With r2SCAN+rVV10, we obtain for monoclinic C5H13NO7 (space group P21) a field gradient Vzz (N) of 2.38 ×10²¹ V/m², a field gradient's asymmetry (N) of 0.40, a quadrupole coupling size (N) of 1.18 MHz and a highest NQR line (N) of 1.00 MHz.
Calculations on AgRhPuO6 (space group C2/c) with hybrid DFT (HSE06) yield a computed band gap of 0.41 eV.
Calculations on hexagonal niobium carbide (space group P63/mmc) with DFT (r2SCAN) yield a resistivity times mean free path along worst axis of 16.0 ×10⁻¹⁶ Ω m².
Calculations on orthorhombic La3Ir2Pd2Ge4 (space group Immm) with DFT (r2SCAN) yield a plasma frequency of 2.76 eV, a rms Fermi velocity of 3.26 ×10⁵ m/s, a resistivity times mean free path of 23.1 ×10⁻¹⁶ Ω m², a lowest plasma frequency of 2.28 eV, a highest plasma frequency of 3.30 eV and a resistivity times mean free path along best axis of 15.6 ×10⁻¹⁶ Ω m².
Calculations on orthorhombic Nb12RuAl3 (space group Pmmm) with DFT (r2SCAN) yield a formation energy of -0.25 eV per atom.
Calculations on hexagonal Ti4CuGaC2 (space group P-6m2) with DFT (r2SCAN) yield an electrons per atom (filled shells, Ti 3d) of 2.8, a band centre from the Fermi level (filled shells, Ti 3d) of -2.31 eV, an electrons per atom (filled shells, Cu 3d) of 9.7, a band centre from the Fermi level (filled shells, Cu 3d) of -3.08 eV, an electrons per atom (filled shells, Ga 4s) of 1.2 and a band centre from the Fermi level (filled shells, Ga 4s) of -5.88 eV.
With r2SCAN+rVV10, we obtain for orthorhombic europium(II) iodide (space group Pnma) a gap slope with pressure of -137 meV/GPa, a computed gap slope with log volume of 2.73 eV, a computed least direct gap slope with log volume of 2.73 eV, a log moment slope with log volume of 0.00 and a hydrostatic bulk modulus of 20.0 GPa.
Calculations on tetragonal Na4NpS5 (space group I4/m) with DFT (r2SCAN) yield a mean Bader charge (Na) of 0.86 e, a mean Bader charge (Np) of 2.04 e and a mean Bader charge (S) of -1.10 e.
With r2SCAN+rVV10, we obtain for monoclinic NaAgPuCl5 (space group C2/c) an electron density of states mass of 11 m_e, an effective density of conduction states at 300 K of 9.1e+20 per cm³, a distance to the next conduction band of its spin of 0.00 eV, a distance to the conduction bottom of the other spin of 1.57 eV, a hole density of states mass of 17 m_e and an effective density of valence states at 300 K of 1.7e+21 per cm³.
With DFT (r2SCAN), we obtain for orthorhombic Pd6CuZn2 (space group Fmmm) a quadrupole coupling size (Zn) of 2.30 MHz and a highest NQR line (Zn) of 0.682 MHz.
With DFT (r2SCAN), we obtain for monoclinic Mg2TeO5 (space group C2/c) a mean electron effective mass of 0.48 electron masses.
Calculations on monoclinic Cs2Ce2NpS6 (space group C2/m) with r2SCAN+rVV10 yield an other spins edge below the valence band top of 1.97 eV and an other spins edge above the conduction band bottom of 0.70 eV.
With r2SCAN+U, we obtain for Dy2NiMnO6 double perovskite (remark: 4f levels left out) an energy above hull of 0.0 meV/atom, a density of 8.22 g/cm³ and a net moment without 4f moments of 5 μB per formula unit.
Calculations on Sb-121 Mossbauer data on tetragonal CuZn2SbSe4 (space group I-42m) with r2SCAN+rVV10 yield an isomer shift against InSb (Sb) of -8.02 mm/s, a quadrupole coupling (Sb) of 2.35 mm/s, a field gradient Vzz (Sb) of -5.37 ×10²¹ V/m² and a field gradient's asymmetry (Sb) of 0.00.
Calculations on rhombohedral BaCaLa2In4 (space group R-3m) with DFT (r2SCAN) yield a bulk modulus of 39 GPa.
Calculations on monoclinic MgSnP (space group C2/m) with r2SCAN+rVV10 yield a field gradient Vzz (Mg) of 2.18 ×10²¹ V/m², a field gradient's asymmetry (Mg) of 0.01, a quadrupole coupling size (Mg) of 10.5 MHz, a highest NQR line (Mg) of 3.14 MHz, a field gradient Vzz (Sn) of 7.80 ×10²¹ V/m² and a field gradient's asymmetry (Sn) of 0.13.